Simulation summary

- LaCuSb2O7Cl (P4/mmm): MS0 net magnetization 0.00 μB/atom
- AlSb2GaN4 (I-4): TASK computed bandgap 0.00 eV
- Fe7Pt3PdNi3 (P4mm): GGA-PBEsol DOS near EF (about ±0.4 eV) 0.826 states/eV per atom, spin polarization P close to the Fermi level -44.79 %, G_VRH 104.8 GPa, Young's modulus (Voigt–Reuss–Hill average) 270.9 GPa, elastic constant C11 416.2 GPa, elastic constant C12 78.02 GPa
- B2PSb (I-42d): HSE ρ_calc 5.054 g/cm3, average nearest-neighbor distance 2.042 Å, lattice parameter along the a axis 4.879 Å, length of lattice vector c 9.625 Å, Sb-site bond length averaged over the 4 nearest neighbours 2.253 Å